Computed values

## NiAgSrAs₂ in I4̄m2, under +2% of biaxial strain in the (001) plane
DFT (PBEsol) results
DOS within ~0.4 eV of EF: 0.397 states/eV per atom